First-principles data

Task: estimate the B2GP-PLYP-D3(BJ)//ωB97X-D3(BJ) result for the gas-phase dissociation SiH2(OMe)2 → SiH2(OMe) + OCH3 (remark: not checked against measurements).
Answer: bond dissociation energy at 0 K 5.02 eV

Q: What does r²SCAN-D4//ωB97X-D3(BJ) give for the reaction RhS(g) → Rh(g) + S(g) (remark: not checked against measurements; a ground state's spin is unsure; an atom's spin-orbit lowering may be too small)?
A: The bond dissociation energy at 0 K is 3.81 eV.

Q: What does PBE0-D3(BJ)//ωB97X-D3(BJ) give for the gas-phase dissociation Hguan → guan + H (parent molecule: N,N'-diisopropyl-N'',N''-dimethylguanidine, guan: the neutral radical of the N,N'-diisopropyl-2-dimethylamidoguanidinato ligand) (remark: not checked against measurements)?
A: The bond dissociation energy at 0 K is 3.98 eV.

Q: What does PBE0-D3(BJ)//ωB97X-D3(BJ) give for the gas-phase dissociation MeOH → CH3 + OH (parent molecule: methanol) (remark: not checked against measurements)?
A: The bond dissociation energy at 0 K is 3.80 eV.

Q: What does r²SCAN-D4//ωB97X-D3(BJ) give for the gas-phase dissociation ZnCl(OiPr) → ZnCl + OiPr (remark: not checked against measurements)?
A: The bond dissociation energy at 0 K is 3.44 eV.

Q: What does PBE0-D3(BJ)//ωB97X-D3(BJ) give for the dissociation of SeOCl into SeO and Cl in the gas phase (remark: not checked against measurements)?
A: The bond dissociation energy at 0 K is 2.37 eV.

Q: What does r²SCAN-D4//ωB97X-D3(BJ) give for the gas-phase dissociation GaCl(NEtMe) → Ga(NEtMe) + Cl (remark: not checked against measurements)?
A: The bond dissociation energy at 0 K is 2.67 eV.

Task: estimate the CCSD(T)//ωB97X-D3(BJ) result for the gas-phase dissociation Fe(CO)3 → Fe(CO)2 + CO (remark: not checked against measurements; spin-contaminated).
Answer: bond dissociation energy at 0 K 1.37 eV

Task: estimate the CCSD(T)//ωB97X-D3(BJ) result for the dissociation of GeF3(OH) into GeF2(OH) and F in the gas phase (remark: not checked against measurements).
Answer: bond dissociation energy at 0 K 5.49 eV

Task: estimate the PBE0-D3(BJ)//ωB97X-D3(BJ) result for the dissociation of GeHF3 into GeF3 and H in the gas phase (remark: not checked against measurements).
Answer: bond dissociation energy at 0 K 3.47 eV

Q: What does ωB97M-V//ωB97X-D3(BJ) give for the dissociation of SiH2Cl2 into SiH2Cl and Cl in the gas phase (remark: not checked against measurements)?
A: The bond dissociation energy at 0 K is 4.78 eV.

Task: estimate the ωB97M-V//ωB97X-D3(BJ) result for the gas-phase dissociation PH(iPr) → P(iPr) + H (remark: not checked against measurements).
Answer: bond dissociation energy at 0 K 3.27 eV

Q: What does CCSD(T)//ωB97X-D3(BJ) give for the dissociation of GaCl2(NH2) into GaCl(NH2) and Cl in the gas phase (remark: not checked against measurements)?
A: The bond dissociation energy at 0 K is 4.38 eV.

Q: What does r²SCAN-D4//ωB97X-D3(BJ) give for the gas-phase dissociation IrH(CO)4 → Ir(CO)4 + H (remark: not checked against measurements)?
A: The bond dissociation energy at 0 K is 3.03 eV.

Q: What does ωB97M-V//ωB97X-D3(BJ) give for the gas-phase dissociation Ti(NH2)2(NMe2)2 → Ti(NH2)(NMe2)2 + NH2 (remark: not checked against measurements)?
A: The bond dissociation energy at 0 K is 3.66 eV.

Task: estimate the r²SCAN-D4//ωB97X-D3(BJ) result for the gas-phase dissociation Hf(OMe)4(PH3) → Hf(OMe)4 + PH3 (remark: not checked against measurements).
Answer: bond dissociation energy at 0 K 0.12 eV